Calculated properties

PBE+D3(BJ) gives Sb₂S₂BrI (Pmn2₁, #31) an atomic volume of 27 Å³ per atom.